When ordered In0.8Ga0.2As (Imm2, no. 44) is calculated with DFT-PBEsol, the bulk modulus is 58 GPa.
We ran PET-MAD-S 1.6 (machine-learned potential) on Ga3PAsSb (P3m1, no. 156) and found that its bulk modulus is 62 GPa.
When ordered ZnS0.625Te0.375 (P3m1, no. 156) is calculated with DFT-PBEsol, the bulk modulus is 64 GPa.
When In6Bi3Te2Se (C2/m, no. 12) is calculated with PET-MAD-S 1.6 (machine-learned potential), the bulk modulus is 49 GPa.
When In2SnTe3S2 (P1, no. 1) is calculated with PET-OMAD-S (machine-learned potential), the bulk modulus is 17 GPa.
When CdZn4SeTe4 (Imm2, no. 44) is calculated with MACE-MPA-0 (machine-learned potential), the bulk modulus is 45 GPa.
We ran DFT-PBEsol on YAlWS6 (P312, no. 149) and found that its bulk modulus is 73 GPa.
We ran DFT-PBEsol on ZrVCo (Imma, no. 74) and found that its bulk modulus is 181 GPa.
We ran MACE-MPA-0 (machine-learned potential) on ScPtCuZn (F-43m, no. 216) and found that its bulk modulus is 113 GPa.
We ran MACE-MPA-0 (machine-learned potential) on Zr2Nb2CB3 (Cmmm, no. 65) and found that its bulk modulus is 238 GPa.
When ZrTiSi (Ima2) is calculated with PET-MAD-S 1.6 (machine-learned potential), the bulk modulus is 115 GPa.
When Ti6Ga2N (I4/mmm) is calculated with MACE-MPA-0 (machine-learned potential) (remark: doubtful), the bulk modulus is 137 GPa.
We ran N12 on MgZnHfTiN4 (P2/m, no. 10) and found that its bulk modulus is 213 GPa.
When Sr3TiAl2O9 (P-3m1, no. 164) is calculated with DFT-HSE06, the bulk modulus is 174 GPa.
We ran DFT-PBEsol on Rb2TaNbS6 (Imm2) and found that its bulk modulus is 29 GPa.
When KCuTe (Cmcm, no. 63) is calculated with SevenNet-l3i5 (machine-learned potential) (remark: doubtful: it relaxed to a cell whose proportions differ from the given one's by over 8%), the bulk modulus is 13 GPa.